DFT results

[B2GP-PLYP-D3(BJ)//ωB97X-D3(BJ)] gas-phase dissociative electron attachment e⁻ + SbH2Et → SbHEt⁻ + H (remark: not checked against measurements): thermodynamic threshold energy at 0 K = 1.65 eV
[B2GP-PLYP-D3(BJ)//ωB97X-D3(BJ)] gas-phase electron-impact dissociative ionization C₂HF₃ + e⁻ → H⁺ + C₂F₃ + 2e⁻, parent molecule: trifluoroethylene (remark: this method's mean absolute error is over its lab check's limit): thermodynamic threshold energy at 0 K = 18.55 eV
[ωB97M-V//ωB97X-D3(BJ)] ion-pair production in the gas phase (e + RuO₂I₂ → I⁺ + RuO₂I⁻ + e) (remark: not checked against measurements; includes a large, rough spin-orbit shift): thermodynamic threshold energy at 0 K = 8.13 eV
[B2GP-PLYP-D3(BJ)//ωB97X-D3(BJ)] gas-phase electron-impact dissociative ionization AsFCl₂ + e⁻ → Cl⁺ + AsFCl + 2e⁻ (remark: not checked against measurements): thermodynamic threshold energy at 0 K = 16.14 eV
[B2GP-PLYP-D3(BJ)//ωB97X-D3(BJ)] gas-phase electron-impact dissociative ionization CoCl(OH) + e⁻ → Cl⁺ + Co(OH) + 2e⁻ (remark: not checked against measurements): thermodynamic threshold energy at 0 K = 17.51 eV
[ωB97M-V//ωB97X-D3(BJ)] gas-phase dissociative electron attachment e⁻ + In(CH2Ph)Cl2 → In(CH2Ph)Cl⁻ + Cl (remark: not checked against measurements): thermodynamic threshold energy at 0 K = 1.41 eV
[PBE0-D3(BJ)//ωB97X-D3(BJ)] gas-phase dissociative electron attachment e⁻ + WO(NMe2)2 → W(NMe2)2 + O⁻ (remark: not checked against measurements; a ground state's spin is unsure): thermodynamic threshold energy at 0 K = 6.46 eV
[ωB97M-V//ωB97X-D3(BJ)] gas-phase dissociative electron attachment e⁻ + GaH(OMe) → Ga(OMe) + H⁻ (remark: not checked against measurements): thermodynamic threshold energy at 0 K = 0.22 eV
[PBE0-D3(BJ)//ωB97X-D3(BJ)] gas-phase ion-pair formation e⁻ + In(vinyl) → In⁺ + C2H3⁻ + e⁻ (remark: not checked against measurements): thermodynamic threshold energy at 0 K = 7.79 eV
[ωB97M-V//ωB97X-D3(BJ)] gas-phase dissociative electron attachment e⁻ + GaCl2(OMe) → GaCl(OMe) + Cl⁻ (remark: not checked against measurements): thermodynamic threshold energy at 0 K = 0.61 eV
[B2GP-PLYP-D3(BJ)//ωB97X-D3(BJ)] dipolar dissociation (DD) channel e⁻ + COS → S⁻ + [CO]⁺ + e⁻ (gas phase) (remark: not checked against measurements): thermodynamic threshold energy at 0 K = 15.24 eV
[ωB97M-V//ωB97X-D3(BJ)] gas-phase ion-pair dissociation e⁻ + PbOCl₂ → PbOCl⁺ (rearranged) + Cl⁻ + e⁻ (remark: not checked against measurements): thermodynamic threshold energy at 0 K = 6.30 eV